HSE06 run on B-niobium(V) oxide (C2/c), gold interstitial (Au_i) (remark: a lower state may be missing; spin-orbit coupling matters here, and is left out; less sure for a partly filled d or f shell; an unsure finite-size correction; the host's gap is unsure; this method missed its lab check) finished: (+5/+3) charge transition level above the VBM = 1.32 eV, (+5/+3) charge transition level below the CBM = 2.76 eV
r2SCAN+rVV10 with HSE06 band edges run on Al2SbAs (P-4m2), tungsten interstitial (W_i), ordered phase of the alloy (remark: a lower state may be missing; spin-orbit coupling matters here, and is left out; less sure for a partly filled d or f shell; a charge may not be stable) finished: (+2/+1) charge transition level above the VBM = 0.29 eV, (+2/+1) charge transition level below the CBM = 1.04 eV
DD-r2SCAN run on wurtzite GaN (P63mc), Cd on Ga's site next to interstitial Ga, in its lowest form at each charge (remark: not checked against measurements) finished: (+2/0) charge transition level above the VBM = 3.03 eV, pressure derivative of the (+2/0) level position above the valence-band maximum = 14 meV/GPa, pressure coefficient of the (+2/0) transition level relative to the conduction band, as depth below the CBM = 24 meV/GPa
DD-RSH-CAM run on 2H-molybdenum ditelluride, lithium on the molybdenum site (Li_Mo) (remark: a charge may not be stable) finished: (-1/-2) charge transition level above the VBM = 0.89 eV, (-1/-2) charge transition level below the CBM = 0.25 eV, (-2/-3) charge transition level above the VBM = 0.98 eV, (-2/-3) charge transition level below the CBM = 0.16 eV
DD-r2SCAN run on 4H-silicon carbide (P63mc), magnesium on the silicon site complexed with antisite carbon on the silicon sublattice (Mg_Si–C_Si), hk configuration on Si sites, total magnetic moment 3 μ_B for q = +1 and 2 μ_B for q = 0 (remark: the spin is unsure) finished: (+1/0) charge transition level above the VBM = 0.45 eV, (+1/0) charge transition level below the CBM = 3.05 eV
r2SCAN with HSE06 band edges run on Zn3MgSe4 (P-43m), carbon on the selenium site (C_Se), ordered phase of the alloy (remark: the host's gap may be too narrow) finished: (+1/0) charge transition level above the VBM = 0.43 eV, (+1/0) charge transition level below the CBM = 2.21 eV, (0/-1) charge transition level above the VBM = 0.69 eV, (0/-1) charge transition level below the CBM = 1.95 eV, (-1/-2) charge transition level above the VBM = 1.95 eV, (-1/-2) charge transition level below the CBM = 0.69 eV
DD-r2SCAN run on zinc-blende GaAs (F-43m), Te on As's site next to interstitial H, in its lowest form at each charge (remark: the pair may not be bound) finished: (+2/0) charge transition level above the VBM = 0.30 eV, pressure derivative of the (+2/0) level position above the valence-band maximum = -38 meV/GPa, pressure coefficient of the (+2/0) transition level relative to the conduction band, as depth below the CBM = 151 meV/GPa
DD-r2SCAN run on sinoite (disilicon dinitride oxide), boron on the silicon site complexed with aluminum on the silicon site (B_Si–Al_Si), charge-state-specific ground-state geometry (remark: its two charges lie on unlike sites or axes; not checked against measurements) finished: (0/-1) charge transition level above the VBM = 1.87 eV, pressure derivative of the (0/-1) level position above the valence-band maximum = 9 meV/GPa, pressure coefficient of the (0/-1) transition level relative to the conduction band, as depth below the CBM = 54 meV/GPa
r2SCAN with HSE06 band edges run on Al7InN8 (Cm), iridium on the indium site (Ir_In), ordered phase of the alloy (remark: spin-orbit coupling matters here, and is left out; less sure for a partly filled d or f shell; the host's gap may be too narrow) finished: (-1/-2) charge transition level above the VBM = 4.10 eV, (-1/-2) charge transition level below the CBM = 0.43 eV
DD-r2SCAN run on HfO2 (Pca21), La on Hf's site next to Ta on Hf's site, in its lowest form at each charge (remark: not checked against measurements) finished: (-1/-3) charge transition level above the VBM = 5.74 eV, pressure derivative of the (-1/-3) level position above the valence-band maximum = 15 meV/GPa, pressure coefficient of the (-1/-3) transition level relative to the conduction band, as depth below the CBM = -4 meV/GPa
rev-vdW-DF2 run on substitutional Si on the Se site in freestanding GaSe monolayer (remark: such values missed their lab check) finished: (+2/+1) charge transition level above the VBM = -1.01 eV, (+2/+1) charge transition level below the CBM = 2.87 eV, ε(+2/+1) vs. vacuum = -7.03 eV, (+1/0) charge transition level above the VBM = -0.19 eV, (+1/0) charge transition level below the CBM = 2.05 eV, ε(+1/0) vs. vacuum = -6.21 eV
PBEsol on r2SCAN geometries run on extra scandium atom in sp² amorphous BN, averaged over cells with only the lowest-energy site of each counted (remark: not checked against measurements; the glass is a bond-switching model; the guest binds to a flaw of the glass in some cells; an electronic state is unsure; charge or spin leaves the guest in some cells; this method may prefer other sites; inside a band) finished: (+2/+1) charge transition level above the VBM = -0.24 eV
HISS run on B4 zinc(II) oxide, platinum on the zinc site (Pt_Zn), net magnetization 0 μB (q = 0), 1 μB (q = -1), metastable geometry for q = 0 (remark: this method missed its lab check) finished: (0/-1) charge transition level above the VBM = 2.79 eV, (0/-1) charge transition level below the CBM = 0.67 eV
r²SCAN run on tetragonal germania, nitrogen on the oxygen site complexed with nitrogen on the oxygen site (N_O–N_O), charge-state-specific ground-state geometry (remark: its two charges lie on unlike sites or axes; not checked against measurements) finished: (+2/0) charge transition level above the VBM = 0.40 eV, pressure derivative of the (+2/0) level position above the valence-band maximum = -25 meV/GPa, pressure coefficient of the (+2/0) transition level relative to the conduction band, as depth below the CBM = 76 meV/GPa
HSE06 run on α-aluminum oxide (R-3c), chlorine on the oxygen site complexed with carbon on the aluminum site (Cl_O–C_Al), charge-state-specific ground-state geometry (remark: not checked against measurements) finished: (+2/+1) charge transition level above the VBM = 4.11 eV, pressure derivative of the (+2/+1) level position above the valence-band maximum = -26 meV/GPa, pressure coefficient of the (+2/+1) transition level relative to the conduction band, as depth below the CBM = 77 meV/GPa
HSE06 run on w-indium(III) nitride, silicon on the nitrogen site (Si_N) (remark: an unsure finite-size correction; this method missed its lab check) finished: (+4/+3) charge transition level above the VBM = 0.63 eV, (+4/+3) charge transition level below the CBM = 0.05 eV
DD-RSH-CAM run on AlInP2 (P-4m2), carbon on the aluminum site (C_Al) (remark: a charge may not be stable; this method missed its lab check) finished: (+1/0) charge transition level above the VBM = 1.42 eV, (+1/0) charge transition level below the CBM = 0.96 eV, (0/-1) charge transition level above the VBM = 1.61 eV, (0/-1) charge transition level below the CBM = 0.77 eV
HSE06 run on 3R-molybdenum disulphide (R3m), silver interstitial (Ag_i) (remark: a lower state may be missing; a less sure level; may be too deep; less sure for a partly filled d or f shell; this method missed its lab check) finished: (+1/0) charge transition level above the VBM = 1.20 eV, (+1/0) charge transition level below the CBM = 0.10 eV
G0W0@r2SCAN + r2SCAN relaxation energies run on silicon carbodiimide nitride (Aea2), lanthanum on the carbon site (La_C) (remark: less sure for a partly filled d or f shell; an unsure finite-size correction; the host's gap may be too narrow; a doubtful quasiparticle; not converged with the cell's size; not checked against measurements) finished: (+3/+2) charge transition level above the VBM = 1.77 eV
DD-RSH-CAM run on Al3InAs4 (P-43m), barium on the indium site (Ba_In), ordered phase of the alloy (remark: a charge may not be stable; this method missed its lab check) finished: (+2/+1) charge transition level above the VBM = 0.13 eV, (+2/+1) charge transition level below the CBM = 2.13 eV
r²SCAN run on h-boron nitride, carbon on the nitrogen site (C_N), total magnetization (μB): 0 for q = +1, 1 for q = 0 (remark: one charge would lose its carrier to a band; this method missed its lab check) finished: (+1/0) charge transition level above the VBM = -0.17 eV, (+1/0) charge transition level below the CBM = 4.96 eV
G0W0@r2SCAN + r2SCAN relaxation energies run on Zn7MgSe8 (F-43m), palladium interstitial (Pd_i), ordered phase of the alloy (remark: a lower state may be missing; less sure for a partly filled d or f shell; the host's gap may be too narrow; not converged with the cell's size; not checked against measurements) finished: (+1/0) charge transition level above the VBM = 0.87 eV
DD-RSH-CAM run on zirconium orthosilicate (I41/amd), barium on the zirconium site (Ba_Zr) finished: (0/-1) charge transition level above the VBM = 1.80 eV, (0/-1) charge transition level below the CBM = 6.20 eV, (-1/-2) charge transition level above the VBM = 2.13 eV, (-1/-2) charge transition level below the CBM = 5.87 eV
r2SCAN with HSE06 band edges run on Al3YN4 (Cm), rhenium on the aluminum site (Re_Al), alloy with ordered site occupancy, 2a crystallographic site with 4 adjacent nitrogen atoms, 1.96 Å away on average (remark: spin-orbit coupling matters here, and is left out; less sure for a partly filled d or f shell; a charge may not be stable; the host's gap may be too narrow) finished: (+2/+1) charge transition level above the VBM = 2.21 eV, (+2/+1) charge transition level below the CBM = 1.50 eV, (+1/0) charge transition level above the VBM = 2.42 eV, (+1/0) charge transition level below the CBM = 1.29 eV, (-1/-2) charge transition level above the VBM = 3.52 eV, (-1/-2) charge transition level below the CBM = 0.19 eV
G0W0@r2SCAN + r2SCAN+rVV10 relaxation energies run on CdMg3Te4 (P-43m), oxygen on the tellurium site (O_Te), ordered phase of the alloy (remark: spin-orbit coupling matters here, and is left out; may be too deep; a charge may not be stable; the host's gap may be too narrow; not converged with the cell's size; not checked against measurements) finished: (0/-1) charge transition level above the VBM = 2.99 eV
DD-r2SCAN run on diamond cubic silicon (Fd-3m), substitutional zinc dopant complexed with a substitutional carbon dopant (Zn_Si–C_Si), charge-state-specific ground-state geometry finished: (-1/-2) charge transition level above the VBM = 0.65 eV, pressure derivative of the (-1/-2) level position above the valence-band maximum = -4 meV/GPa, pressure coefficient of the (-1/-2) transition level relative to the conduction band, as depth below the CBM = -13 meV/GPa
DD-r2SCAN run on cubic scandia (Ia-3), aluminum on the scandium site (Al_Sc), Sc site, CN = 6 (O), d_avg = 2.12 Å, M = 1 μB (q = +1), 0 μB (q = 0), metastable at q = 0 finished: (+1/0) charge transition level above the VBM = 1.30 eV, (+1/0) charge transition level below the CBM = 5.41 eV
HSE06 run on rutile titania, chlorine interstitial (Cl_i) (remark: a lower state may be missing; an unsure finite-size correction; the host's gap is unsure; this method missed its lab check) finished: (+5/+3) charge transition level above the VBM = 1.62 eV, (+5/+3) charge transition level below the CBM = 1.80 eV
r²SCAN run on rock-salt magnesia, scandium on the magnesium site (Sc_Mg), total magnetization (μB): 0 for q = +1, 1 for q = 0 (remark: this method missed its lab check) finished: (+1/0) charge transition level above the VBM = 5.55 eV, (+1/0) charge transition level below the CBM = 0.14 eV
HSE06 run on GaAlSb2 (P-4m2), Mn on Al's site, an ordered alloy (remark: spin-orbit coupling matters here, and is left out; may be too deep; less sure for a partly filled d or f shell; this method missed its lab check) finished: (0/-1) charge transition level above the VBM = 0.13 eV, (0/-1) charge transition level below the CBM = 0.96 eV
r²SCAN run on cubic yttria (Ia-3), hafnium on the yttrium site complexed with fluorine on the oxygen site (Hf_Y–F_O), charge-state-specific ground-state geometry (remark: not checked against measurements) finished: (0/-1) charge transition level above the VBM = 4.62 eV, pressure derivative of the (0/-1) level position above the valence-band maximum = 34 meV/GPa, pressure coefficient of the (0/-1) transition level relative to the conduction band, as depth below the CBM = -7 meV/GPa
HSE06 run on hafnon (hafnium orthosilicate), platinum interstitial (Pt_i) (remark: a lower state may be missing; spin-orbit coupling matters here, and is left out; less sure for a partly filled d or f shell; a charge may not be stable; the host's gap may be too narrow; this method missed its lab check) finished: (+1/0) charge transition level above the VBM = 3.04 eV, (+1/0) charge transition level below the CBM = 4.20 eV